crystal, symmetry, system, method, remark, result
C, Fd-3m, "Se on C's site, charge -1, spin 1/2, about Cs symmetry, nucleus: C with 3 C at 1.51 to 1.52 Å and 1 Se at 1.87 Å, 1.87 Å from the atom with the most spin, the lower in isotropic coupling's size of 2 such", r²SCAN on HSE06 geometries, this charge is never the stable one; probably depends on the cell's size, spin-up minus spin-down electron count in the atom's Voronoi cell 0.074 electrons
4H-SiC, No. 186, "complex of oxygen at an interstitial site and scandium incorporated on the silicon sublattice (O(i)–Sc(Si)), 4H polytype, charge +1, spin 1, on the quasi-cubic site of Si, about C1 symmetry, nucleus: Si with 4 C at 1.83 to 1.88 Å, 1.83 Å from the atom with the most spin, mean of 2 alike", HSE, the ground state is unsure, spin-up minus spin-down electron count in the atom's Voronoi cell 0.005 electrons; s-orbital spin population in the atom's PAW sphere -0.003 electrons; p-orbital spin population in the atom's PAW sphere -0.009 electrons; integrated d spin density inside the atomic PAW sphere 0.010 electrons
monoclinic HfO2, No. 14, "complex of zirconium incorporated on the hafnium sublattice and fluorine incorporated on the oxygen sublattice (Zr(Hf)–F(O)), charge 0, spin 1/2, on the O site with 3 Hf at a mean 2.08 Å, about C1 symmetry, nucleus: Hf with 7 O at 2.05 to 2.25 Å, 3.36 Å from the atom with the most spin", HSE, -, spin-up minus spin-down electron count in the atom's Voronoi cell 0.021 electrons; s-orbital spin population in the atom's PAW sphere 0.001 electrons; integrated d spin density inside the atomic PAW sphere 0.020 electrons
wurtzite GaN, No. 186, "complex of tin incorporated on the gallium sublattice and manganese incorporated on the gallium sublattice (Sn(Ga)–Mn(Ga)), charge 0, spin 5/2, about C1 symmetry, nucleus: Sn with 4 N at 2.00 to 2.05 Å, part of the defect, 3.24 Å from the atom with the most spin", DD-PBE0 on HSE06 geometries, -, spin-up minus spin-down electron count in the atom's Voronoi cell 0.012 electrons
monoclinic ZrO2, P21/c, "Co on Zr's site, charge +2, spin 5/2, about C1 symmetry, nucleus: Zr with 7 O at 2.02 to 2.28 Å, 3.93 Å from the atom with the most spin", HSE, "a lower, rearranged state exists; the ground state is unsure", spin-up minus spin-down electron count in the atom's Voronoi cell -0.021 electrons; s-orbital spin population in the atom's PAW sphere -0.004 electrons; p-orbital spin population in the atom's PAW sphere -0.001 electrons; integrated d spin density inside the atomic PAW sphere -0.016 electrons
diamond cubic Si, No. 227, "complex of iron at an interstitial site and a substitutional gold atom (Fe(i)–Au(Si)), charge -1, spin 2, about Cs symmetry, nucleus: Fe with 9 Si at 2.41 to 2.88 Å and 1 Au at 2.53 Å, part of the defect and with the most spin", r²SCAN on HSE06 geometries, the ground state is unsure, spin-up minus spin-down electron count in the atom's Voronoi cell 2.691 electrons
ordered Hf0.5Zr0.5O2, No. 7, "complex of hydrogen at an interstitial site and aluminum incorporated on the zirconium sublattice (H(i)–Al(Zr)), polar orthorhombic phase, Hf and Zr in alternate (001) planes, charge -1, spin 1/2, about C1 symmetry, nucleus: Hf with 7 O at 2.05 to 2.27 Å, 3.28 Å from the atom with the most spin", HSE, this charge is never the stable one, spin-up minus spin-down electron count in the atom's Voronoi cell 0.102 electrons; p-orbital spin population in the atom's PAW sphere 0.002 electrons; integrated d spin density inside the atomic PAW sphere 0.080 electrons
zinc-blende InP, No. 216, "complex of hydrogen at an interstitial site and an indium monovacancy (H(i)–V(In)), charge -1, spin 1/2, about Cs symmetry, nucleus: P with 3 In at 2.56 Å, with the most spin", DD-PBE0 on HSE06 geometries, -, spin-up minus spin-down electron count in the atom's Voronoi cell 0.674 electrons
hexagonal La2O3, -, "silicon incorporated on the lanthanum sublattice (Si(La)), charge 0, spin 1/2, about Cs symmetry, nucleus: La with 7 O at 2.35 to 2.74 Å, 8.64 Å from the atom with the most spin", DD-PBE0 on HSE06 geometries, this charge is never the stable one; probably depends on the cell's size, spin-up minus spin-down electron count in the atom's Voronoi cell 0.003 electrons